Simulation summary

Si(100)-(2×1)-H phase with all dimers doubly occupied as H–Si–Si–H, band of the twist of CH2 bonded to two C (mixed with the rock of CH3 bonded to C; one mode per cell) at the reacting site after the step Si-H* + Ru(EtCp)(dmpd) → Si-Ru(EtCp)* + Hdmpd (dmpd = 2,4-dimethylpentadienyl), 1.2 nm² cell by r2SCAN+rVV10 (remark: the product may have lower forms) -> harmonic normal-mode frequency 1279 cm⁻¹, harmonic band position after H → D exchange 976 cm⁻¹
hydroxyl-bearing (111) face of Y2O3 (bixbyite structure) with 3.1 OH per nm² in bridging sites, band of the bend of OH bonded to three Y (the lower in wavenumber of 2 such; one mode per cell) at the reacting site after the step O-H* + MoO2Cl2 → O-MoO2Cl* + HCl, 1.9 nm² cell by r2SCAN+rVV10 (remark: such values missed their lab check in r2SCAN+rVV10; the product may have lower forms) -> harmonic normal-mode frequency 489 cm⁻¹, harmonic band position after H → D exchange 392 cm⁻¹
OH-terminated amorphous HfO2 (6.7 OH nm⁻²), band of the bend of OH bonded to two Hf (the highest in wavenumber of 7 such; one mode per cell) at the reacting site after the step O-HfCl3* + H2O → O-HfCl2(OH)* + HCl (earlier: HfCl4 binds at O-H and loses Cl as HCl), 1.2 nm² cell by rev-vdW-DF2 (remark: such values missed their lab check in r2SCAN+rVV10; one small patch, and a learned potential made the glass; the product may have lower forms) -> harmonic normal-mode frequency 1266 cm⁻¹
low-cristobalite SiO2(101) (single-silanol coverage: 4.9 nm⁻²), band of the O-H stretch of OH bonded to Ru (one mode per cell) at the reacting site after the step O-Ru(C5H5)(CO)2* + H2O → O-Ru(OH)(CO)2* + CpH (earlier: RuCpEt(CO)2 binds at O-H and loses Et as C2H6), 1.6 nm² cell by rev-vdW-DF2 (remark: such values missed their lab check in r2SCAN+rVV10; the product may have lower forms) -> harmonic normal-mode frequency 3685 cm⁻¹
pristine hexagonal La2O3(0001), band of the La-O stretch of O bonded to La and Mo (mixed with the antisymmetric La-O stretch of O bonded to three La and Mo; the lower in wavenumber of 2 such; 2 modes per cell) at the reacting site after the step MoO2Cl2 → MoO2Cl* + Cl*, 1.2 nm² cell by GGA-PBEsol (remark: such values missed their lab check in r2SCAN+rVV10; the product may have lower forms) -> harmonic vibrational frequency (intensity-weighted average) 326 cm⁻¹
bare Ir(111), band of the scissor of CH2 bonded to C and Ir (2 modes per cell) at the reacting site after the step ZnEt* → Zn* + Et* (earlier: ZnEt2 dissociates at its bond to Et), 1.0 nm² cell by rev-vdW-DF2 (remark: such values missed their lab check in r2SCAN+rVV10; the product may have lower forms) -> harmonic vibrational frequency (intensity-weighted average) 1378 cm⁻¹
zinc-blende SiGe, P replacing Ge adjacent to B replacing Ge, an ordered alloy, charge 0, Cs symmetry, local vibrational mode: the 9th highest of 10, in a phonon gap by r²SCAN (remark: its lab check passed, but had no case like this) -> mode frequency (harmonic) 289 cm⁻¹, harmonic vibrational frequency with the defect's ¹¹B replaced by ¹⁰B 291 cm⁻¹
wurtzite gallium nitride, F at an interstitial site adjacent to F at an interstitial site, charge -2, Cs symmetry, local vibrational mode: the 2nd highest of 3 found about its light atoms, shared by the defect's F and F, in a phonon gap by HSE06 at r2SCAN's lattice (remark: its lab check passed, but had no case like this) -> harmonic frequency calculated in the 72-atom host supercell with one k-point 427 cm⁻¹
clean (110) surface of molybdenum, band of the Si-Cl stretch of Cl bonded to Si (mixed with the symmetric Mo-Si stretch of Si bonded to Cl and three Mo; one mode per cell) at the reacting site before the step SiH2Cl* → SiH2* + Cl* (earlier: SiH2Cl2 dissociates at its bond to Cl), 1.1 nm² cell by rev-vdW-DF2 (remark: such values missed their lab check in r2SCAN+rVV10) -> harmonic normal-mode frequency 562 cm⁻¹
OH-terminated amorphous InGaZnO4 (6.9 OH nm⁻²), band of the W-F stretch of F bonded to W (mixed with the W-O stretch of OH bonded to Ga and W; skeletal bend at W bonded to five F and two O; the 3rd highest in wavenumber of 3 such; one mode per cell) at the reacting site before the step O-WF5* + H2O → O-WF4(OH)* + HF (earlier: WF6 binds at O-H and loses F as HF), 1.2 nm² cell by GGA-PBEsol (remark: such values missed their lab check in r2SCAN+rVV10; one small patch, and a learned potential made the glass) -> harmonic normal-mode frequency 472 cm⁻¹
molybdenite (molybdenum disulfide) (space group P6_3/mmc, #194), H at an interstitial site adjacent to Se replacing S, 2H polytype, at the measured lattice, charge 0, C1 symmetry, local vibrational mode: the 2nd highest of 3, a bend or wag of H across its bond to S by HSE -> mode frequency (harmonic) 651 cm⁻¹
wurtzite AlN (space group P63mc), B on Al's site next to Y on Al's site, charge -1, Cs symmetry, local vibrational mode: the 2nd highest of 3, mostly of atoms other than the defect's B, in a phonon gap by PBEsol at r2SCAN's lattice (remark: its lab check passed, but had no case like this) -> mode frequency (harmonic) 602 cm⁻¹
clean (100) surface of copper, band of the symmetric Cu-N stretch of N bonded to two C and two Cu (mixed with the motion of the slab's own bonds; one mode per cell) at the reacting site after the step SiMe3(NMe2) → SiMe3* + NMe2*, 1.0 nm² cell by r2SCAN+rVV10 (remark: such values missed their lab check in r2SCAN+rVV10; the product may have lower forms) -> harmonic normal-mode frequency 305 cm⁻¹, harmonic band position after H → D exchange 281 cm⁻¹
CuAu-type InGaAs2, Te replacing As adjacent to Be replacing Ga, In and Ga in alternate (001) planes (the real alloy is mostly random), charge 0, Cs symmetry, local vibrational mode: the 3rd highest of 3 by PBEsol at r2SCAN's lattice -> harmonic frequency calculated in the 64-atom host supercell with one k-point 374 cm⁻¹
zinc-blende CdTe (space group F-43m), F on Te's site, charge +1, C2v symmetry, local vibrational mode: the highest of 2, an asymmetric Cd-F-Cd stretch by r²SCAN -> mode frequency (harmonic) 338 cm⁻¹, harmonic frequency calculated in the 64-atom host supercell with one k-point 339 cm⁻¹
rutile tin dioxide (space group P4_2/mnm, #136), H at an interstitial site adjacent to N replacing O, charge 0, Cs symmetry, local vibrational mode: the 2nd highest of 4, a bend or wag of H across its bond to N by RPBE at r2SCAN's lattice -> mode frequency (harmonic) 1196 cm⁻¹
rhombohedral lanthanum aluminate (space group R-3c, #167), H at an interstitial site adjacent to Hf replacing Al, charge 0, C1 symmetry, local vibrational mode: the highest of 3 found about its light atoms, mainly a stretch of Hf-H by PBEsol at r2SCAN's lattice -> mode frequency (harmonic) 1595 cm⁻¹
α-quartz GeO2 (space group P3121), P on Ge's site, charge +1, C2 symmetry, local vibrational mode: the 7th highest of 9, mostly of atoms other than the defect's P, in a phonon gap by r²SCAN (remark: its lab check passed, but had no case like this) -> mode frequency (harmonic) 411 cm⁻¹
diamond-cubic germanium, substitutional N adjacent to substitutional C, at the measured lattice, charge -3, C1 symmetry, local vibrational mode: the highest of 5, mainly a stretch of C-N by GGA-PBEsol -> harmonic frequency calculated in the 64-atom host supercell with one k-point 1647 cm⁻¹
ZnTe (space group F-43m), Al on Zn's site next to P on Te's site, charge 0, C3v symmetry, local vibrational mode: the 4th highest of 6 found about its light atoms, shared by the defect's Al and P by r²SCAN (remark: the defect has a further local mode, which wasn't calculated; further local modes may be missing) -> mode frequency (harmonic) 242 cm⁻¹
zinc-blende ZnS (space group F-43m), P on S's site, charge -1, Td symmetry, local vibrational mode: the 2nd highest of 2, mostly of atoms other than the defect's P, in a phonon gap by HSE06 at r2SCAN's lattice (remark: its lab check passed, but had no case like this) -> harmonic frequency calculated in the 64-atom host supercell with one k-point 228 cm⁻¹
3C-gallium phosphide, Si replacing Ga adjacent to Cd replacing Ga, charge 0, Cs symmetry, local vibrational mode: the highest of 3, mainly a stretch of P-Si by r²SCAN -> mode frequency (harmonic) 478 cm⁻¹, harmonic frequency calculated in the 64-atom host supercell with one k-point 476 cm⁻¹, ω_harm (defect ²⁸Si → ³⁰Si) 469 cm⁻¹
zircon-type hafnium silicate, La replacing Hf adjacent to B replacing Si, charge -1, Cs symmetry, local vibrational mode: the highest of 2, in a phonon gap by PBEsol at r2SCAN's lattice (remark: its lab check passed, but had no case like this) -> mode frequency (harmonic) 769 cm⁻¹
bare Ru(0001), band of the bend of CH bonded to two C and Ru (the 5th highest in wavenumber of 7 such; one mode per cell) at the reacting site after the step C5H5* → C5H4* + H* (earlier: Cp is adsorbed alone), 1.0 nm² cell by r2SCAN+rVV10 (remark: such values missed their lab check in r2SCAN+rVV10; the product may have lower forms) -> harmonic normal-mode frequency 873 cm⁻¹, harmonic band position after H → D exchange 692 cm⁻¹
3C-SiC (space group F-43m), B on Si's site next to interstitial H, 3C polytype, charge 0, C3v symmetry, local vibrational mode: the 2nd highest of 2, in a phonon gap by RPBE at r2SCAN's lattice (remark: its lab check passed, but had no case like this) -> mode frequency (harmonic) 658 cm⁻¹
hydroxylated α-Al2O3(0001), with 15.3 bridging OH per nm², band of the rock of CH3 bonded to N (the 3rd highest in wavenumber of 3 such; 2 modes per cell) at the reacting site before the step O-H* + O-SiMe2(NMe2)* → (O)2SiMe2* + HNMe2 (earlier: SiMe2(NMe2)2 binds at O-H and loses NMe2 as HNMe2), 1.4 nm² cell by r2SCAN+rVV10 (remark: such values missed their lab check in r2SCAN+rVV10) -> harmonic vibrational frequency (intensity-weighted average) 1091 cm⁻¹, harmonic band position after H → D exchange 839 cm⁻¹
adsorbate-free InP(110), band of the Mo-P stretch of P bonded to three In and Mo (mixed with the motion of the slab's own bonds; one mode per cell) at the reacting site after the step MoO2Cl2 → MoO2Cl* + Cl*, 1.5 nm² cell by GGA-PBEsol (remark: the product may have lower forms) -> harmonic normal-mode frequency 395 cm⁻¹
clean (111) surface of rhodium, band of the umbrella of CH3 bonded to two Rh (one mode per cell) at the reacting site after the step OMe* → O* + CH3* (earlier: OMe is adsorbed alone), 1.0 nm² cell by GGA-PBEsol (remark: such values missed their lab check in r2SCAN+rVV10; the product may have lower forms) -> harmonic normal-mode frequency 1246 cm⁻¹